crystal  space group  case  method  calculated minimum vertical band gap [eV]
LaYTl2S4  P2/m  +0.8% biaxial strain in the (001) plane  HSE06  2.627
MgGaAlSeSTe2  P1  +0.5% biaxial strain in the (010) plane  HSE06  2.782